DFT results

We ran r²SCAN on aluminum-doped Hf<sub>0.5</sub>Zr<sub>0.5</sub>O<sub>2</sub>, antipolar orthorhombic phase (Pbca), 6.25% of cation sites doped, 1.56% of oxygen sites vacant as compensation (coherent with the (111) plane of the polar phase at 0% biaxial strain, in its own most stable orientation, one SQS supercell (Hf<sub>15</sub>Zr<sub>15</sub>Al<sub>2</sub>O<sub>63</sub>)) (remark: not checked against measurements) and found that its minimum pseudocubic lattice parameter is 5.007 Å, its b<sub>pc</sub> (a<sub>pc</sub> ≤ b<sub>pc</sub> ≤ c<sub>pc</sub>) is 5.070 Å and its largest of the three pseudocubic cell lengths is 5.231 Å. When P42/nmc-phase Hf<sub>0.5</sub>Zr<sub>0.5</sub>O<sub>2</sub> whose cation sites are 3.12% Ba and whose O sites are 1.56% vacant, the vacancies compensating the dopant (coherent with the (001) plane of the polar phase at +3% biaxial strain, in its own most stable orientation, one SQS supercell (Zr<sub>16</sub>Hf<sub>15</sub>BaO<sub>63</sub>)) is calculated with r2SCAN+rVV10 (remark: not checked against measurements; the tetragonal cell is distorted, and is tetragonal only on average), the minimum pseudocubic lattice parameter is 5.062 Å, the b<sub>pc</sub> (a<sub>pc</sub> ≤ b<sub>pc</sub> ≤ c<sub>pc</sub>) is 5.194 Å and the largest of the three pseudocubic cell lengths is 5.430 Å. We ran r²SCAN on antipolar Hf<sub>0.5</sub>Zr<sub>0.5</sub>O<sub>2</sub> (orthorhombic, Pbca, No. 61) with cation-site occupancies of 3.12% La and 3.12% Y and a compensating O-site vacancy fraction of 1.56% (0 GPa, Hf<sub>15</sub>Zr<sub>15</sub>LaYO<sub>63</sub> quasirandom supercell, single configuration) (remark: not checked against measurements) and found that its minimum pseudocubic lattice parameter is 5.044 Å, its b<sub>pc</sub> (a<sub>pc</sub> ≤ b<sub>pc</sub> ≤ c<sub>pc</sub>) is 5.115 Å and its largest of the three pseudocubic cell lengths is 5.271 Å. When Y-doped tetragonal ZrO<sub>2</sub> (P42/nmc, 12.5% cation substitution, 3.12% of O sites vacant for charge compensation) with dopants sequentially filling adjacent cation planes perpendicular to the b axis of the polar phase (unstrained Zr<sub>28</sub>Y<sub>4</sub>O<sub>62</sub> supercell) is calculated with PBEsol, the minimum pseudocubic lattice parameter is 5.118 Å, the b<sub>pc</sub> (a<sub>pc</sub> ≤ b<sub>pc</sub> ≤ c<sub>pc</sub>) is 5.120 Å and the largest of the three pseudocubic cell lengths is 5.142 Å. When antipolar orthorhombic (Pbca) Hf0.5Zr0.5O2 with Sm on 18.8% of the cation sites and compensating vacancies on 4.69% of the O sites (stress-free, one quasi-random Hf13Zr13Sm6O61 cell) is calculated with LDA (remark: not checked against measurements; the antipolar phase is strongly distorted), the minimum pseudocubic lattice parameter is 5.075 Å, the b<sub>pc</sub> (a<sub>pc</sub> ≤ b<sub>pc</sub> ≤ c<sub>pc</sub>) is 5.111 Å and the largest of the three pseudocubic cell lengths is 5.190 Å. We ran r²SCAN on tetragonal (P42/nmc) HfO2 with La on 3.12% of the cation sites and Ta on 3.12% of the cation sites (stress-free, one quasi-random Hf30LaTaO64 cell) (remark: not checked against measurements; the tetragonal cell is distorted, and is tetragonal only on average) and found that its minimum pseudocubic lattice parameter is 5.089 Å, its b<sub>pc</sub> (a<sub>pc</sub> ≤ b<sub>pc</sub> ≤ c<sub>pc</sub>) is 5.091 Å and its largest of the three pseudocubic cell lengths is 5.218 Å. When antipolar orthorhombic (Pbca) HfO2 with Si on 9.38% of the cation sites (stress-free, one quasi-random Hf29Si3O64 cell) is calculated with PBEsol (remark: not checked against measurements), the minimum pseudocubic lattice parameter is 4.964 Å, the b<sub>pc</sub> (a<sub>pc</sub> ≤ b<sub>pc</sub> ≤ c<sub>pc</sub>) is 5.039 Å and the largest of the three pseudocubic cell lengths is 5.171 Å. We ran r2SCAN+rVV10 on antipolar orthorhombic Pbca HfO<sub>2</sub> with an uncompensated oxygen-vacancy concentration of 6.25% of O sites (unstrained Hf<sub>32</sub>O<sub>60</sub> supercell) (remark: not checked against measurements) and found that its minimum pseudocubic lattice parameter is 4.985 Å, its b<sub>pc</sub> (a<sub>pc</sub> ≤ b<sub>pc</sub> ≤ c<sub>pc</sub>) is 5.004 Å and its largest of the three pseudocubic cell lengths is 5.226 Å. When strontium-doped Hf<sub>0.5</sub>Zr<sub>0.5</sub>O<sub>2</sub>, antipolar orthorhombic phase (Pbca), 9.38% of cation sites doped, 4.69% of oxygen sites vacant as compensation (0 GPa, Zr<sub>15</sub>Hf<sub>14</sub>Sr<sub>3</sub>O<sub>61</sub> quasirandom supercell, single configuration) is calculated with LDA (remark: not checked against measurements), the minimum pseudocubic lattice parameter is 5.001 Å, the b<sub>pc</sub> (a<sub>pc</sub> ≤ b<sub>pc</sub> ≤ c<sub>pc</sub>) is 5.103 Å and the largest of the three pseudocubic cell lengths is 5.228 Å. When tetragonal (P42/nmc) Hf0.5Zr0.5O2 with Si on 6.25% of the cation sites (clamped to the polar phase's (111) plane at +3% biaxial strain, in its own lowest orientation, one quasi-random Hf15Zr15Si2O64 cell) is calculated with r²SCAN (remark: not checked against measurements; the tetragonal cell is distorted, and is tetragonal only on average), the minimum pseudocubic lattice parameter is 5.082 Å, the b<sub>pc</sub> (a<sub>pc</sub> ≤ b<sub>pc</sub> ≤ c<sub>pc</sub>) is 5.168 Å and the largest of the three pseudocubic cell lengths is 5.257 Å. When P42/nmc-phase HfO<sub>2</sub> whose cation sites are 3.12% Ba and whose O sites are 1.56% vacant, the vacancies compensating the dopant (coherent with the (001) plane of the polar phase at -2% biaxial strain, in its own most stable orientation, one SQS supercell (Hf<sub>31</sub>BaO<sub>63</sub>)) is calculated with PBEsol (remark: not checked against measurements; the tetragonal cell is distorted, and is tetragonal only on average), the minimum pseudocubic lattice parameter is 4.920 Å, the b<sub>pc</sub> (a<sub>pc</sub> ≤ b<sub>pc</sub> ≤ c<sub>pc</sub>) is 5.144 Å and the largest of the three pseudocubic cell lengths is 5.165 Å. We ran LDA on ZrO<sub>2</sub> in the tetragonal P42/nmc phase with 3.12% magnesium and 6.25% niobium substitution on the cation sublattice (0 GPa, Zr<sub>29</sub>Nb<sub>2</sub>MgO<sub>64</sub> quasirandom supercell, single configuration) (remark: not checked against measurements) and found that its minimum pseudocubic lattice parameter is 5.025 Å, its b<sub>pc</sub> (a<sub>pc</sub> ≤ b<sub>pc</sub> ≤ c<sub>pc</sub>) is 5.027 Å and its largest of the three pseudocubic cell lengths is 5.102 Å. We ran LDA on monoclinic P21/c ZrO<sub>2</sub> co-doped with Al (9.38%) and V (9.38%) on the cation sublattice (0 GPa, Zr<sub>26</sub>Al<sub>3</sub>V<sub>3</sub>O<sub>64</sub> quasirandom supercell, single configuration) (remark: not checked against measurements) and found that its minimum pseudocubic lattice parameter is 5.041 Å, its b<sub>pc</sub> (a<sub>pc</sub> ≤ b<sub>pc</sub> ≤ c<sub>pc</sub>) is 5.052 Å and its largest of the three pseudocubic cell lengths is 5.280 Å. We ran LDA on antipolar orthorhombic Pbca ZrO<sub>2</sub> with a silicon cation fraction of 3.12% (0 GPa, Zr<sub>31</sub>SiO<sub>64</sub> quasirandom supercell, single configuration) (remark: not checked against measurements) and found that its minimum pseudocubic lattice parameter is 4.976 Å, its b<sub>pc</sub> (a<sub>pc</sub> ≤ b<sub>pc</sub> ≤ c<sub>pc</sub>) is 5.028 Å and its largest of the three pseudocubic cell lengths is 5.194 Å. We ran LDA on ZrO<sub>2</sub> in the tetragonal P42/nmc phase with 3.12% magnesium and 6.25% tantalum substitution on the cation sublattice (0 GPa, Zr<sub>29</sub>Ta<sub>2</sub>MgO<sub>64</sub> quasirandom supercell, single configuration) (remark: not checked against measurements) and found that its minimum pseudocubic lattice parameter is 5.023 Å, its b<sub>pc</sub> (a<sub>pc</sub> ≤ b<sub>pc</sub> ≤ c<sub>pc</sub>) is 5.025 Å and its largest of the three pseudocubic cell lengths is 5.106 Å. When the P21/c monoclinic phase of ZrO<sub>2</sub> with Sr dopants at 3.12% of cation sites and charge-neutralizing O vacancies at 1.56% of sites (0 GPa, Zr<sub>31</sub>SrO<sub>63</sub> quasirandom supercell, single configuration) is calculated with r2SCAN+rVV10 (remark: not checked against measurements), the minimum pseudocubic lattice parameter is 5.138 Å, the b<sub>pc</sub> (a<sub>pc</sub> ≤ b<sub>pc</sub> ≤ c<sub>pc</sub>) is 5.244 Å and the largest of the three pseudocubic cell lengths is 5.303 Å. When tetragonal (P42/nmc) Hf0.5Zr0.5O2 with Si on 18.8% of the cation sites (stress-free, one quasi-random Hf13Zr13Si6O64 cell) is calculated with r²SCAN (remark: not checked against measurements; the tetragonal cell is distorted, and is tetragonal only on average), the minimum pseudocubic lattice parameter is 4.982 Å, the b<sub>pc</sub> (a<sub>pc</sub> ≤ b<sub>pc</sub> ≤ c<sub>pc</sub>) is 5.026 Å and the largest of the three pseudocubic cell lengths is 5.269 Å. We ran LDA on O-deficient Sc-doped monoclinic Hf<sub>0.5</sub>Zr<sub>0.5</sub>O<sub>2</sub> (P21/c), 6.25% of cations replaced by Sc, 1.56% of O sites vacant to balance the dopant and 1.56% more vacant and uncompensated (0 GPa, Hf<sub>15</sub>Zr<sub>15</sub>Sc<sub>2</sub>O<sub>62</sub> quasirandom supercell, single configuration) (remark: not checked against measurements) and found that its minimum pseudocubic lattice parameter is 5.071 Å, its b<sub>pc</sub> (a<sub>pc</sub> ≤ b<sub>pc</sub> ≤ c<sub>pc</sub>) is 5.148 Å and its largest of the three pseudocubic cell lengths is 5.226 Å. When tetragonal (P42/nmc) HfO<sub>2</sub> co-doped with Al on 12.5% and Ti on 6.25% of the cation sites, with compensating vacancies on 3.12% of the O sites (0 GPa, Hf<sub>26</sub>Al<sub>4</sub>Ti<sub>2</sub>O<sub>62</sub> quasirandom supercell, single configuration) is calculated with HSE06 (remark: not checked against measurements; the tetragonal cell is distorted, and is tetragonal only on average), the minimum pseudocubic lattice parameter is 5.026 Å, the b<sub>pc</sub> (a<sub>pc</sub> ≤ b<sub>pc</sub> ≤ c<sub>pc</sub>) is 5.034 Å and the largest of the three pseudocubic cell lengths is 5.180 Å. When the P21/c monoclinic phase of Hf<sub>0.5</sub>Zr<sub>0.5</sub>O<sub>2</sub> with Sr dopants at 6.25% of cation sites and charge-neutralizing O vacancies at 3.12% of sites (coherent with the (001) plane of the polar phase at 0% biaxial strain, in its own most stable orientation, one SQS supercell (Hf<sub>15</sub>Zr<sub>15</sub>Sr<sub>2</sub>O<sub>62</sub>)) is calculated with r2SCAN+rVV10 (remark: not checked against measurements), the minimum pseudocubic lattice parameter is 5.046 Å, the b<sub>pc</sub> (a<sub>pc</sub> ≤ b<sub>pc</sub> ≤ c<sub>pc</sub>) is 5.275 Å and the largest of the three pseudocubic cell lengths is 5.285 Å. When monoclinic (P21/c) Hf<sub>0.5</sub>Zr<sub>0.5</sub>O<sub>2</sub> where Gd and Ce occupy 6.25% and 3.12% of the cation sites and compensating vacancies occupy 1.56% of the O sites (0 GPa, Zr<sub>15</sub>Hf<sub>14</sub>Gd<sub>2</sub>CeO<sub>63</sub> quasirandom supercell, single configuration) is calculated with r²SCAN (remark: not checked against measurements), the minimum pseudocubic lattice parameter is 5.188 Å, the b<sub>pc</sub> (a<sub>pc</sub> ≤ b<sub>pc</sub> ≤ c<sub>pc</sub>) is 5.220 Å and the largest of the three pseudocubic cell lengths is 5.361 Å. We ran r²SCAN on (Nb, N)-codoped Pbcn HfO<sub>2</sub> with 6.25% of the cations replaced by Nb and 3.12% of the anions by N (0 GPa, Hf<sub>30</sub>Nb<sub>2</sub>O<sub>62</sub>N<sub>2</sub> quasirandom supercell, single configuration) (remark: not checked against measurements) and found that its minimum pseudocubic lattice parameter is 4.899 Å, its b<sub>pc</sub> (a<sub>pc</sub> ≤ b<sub>pc</sub> ≤ c<sub>pc</sub>) is 5.212 Å and its largest of the three pseudocubic cell lengths is 5.741 Å. We ran PBEsol on antipolar ZrO<sub>2</sub> (orthorhombic, Pbca, No. 61) with cation-site occupancies of 6.25% La and 3.12% Si and a compensating O-site vacancy fraction of 1.56% (0 GPa, Zr<sub>29</sub>La<sub>2</sub>SiO<sub>63</sub> quasirandom supercell, single configuration) (remark: not checked against measurements) and found that its minimum pseudocubic lattice parameter is 5.067 Å, its b<sub>pc</sub> (a<sub>pc</sub> ≤ b<sub>pc</sub> ≤ c<sub>pc</sub>) is 5.118 Å and its largest of the three pseudocubic cell lengths is 5.258 Å. When polar orthorhombic ZrO<sub>2</sub> (space group 29) with cation-site Y at 6.25% and compensating O vacancies on 1.56% of the O sublattice (coherent with the (111) plane of the polar phase at +2% biaxial strain, in its own most stable orientation, one SQS supercell (Zr<sub>30</sub>Y<sub>2</sub>O<sub>63</sub>)) is calculated with r²SCAN (remark: not checked against measurements), the minimum pseudocubic lattice parameter is 5.131 Å, the b<sub>pc</sub> (a<sub>pc</sub> ≤ b<sub>pc</sub> ≤ c<sub>pc</sub>) is 5.156 Å and the largest of the three pseudocubic cell lengths is 5.336 Å.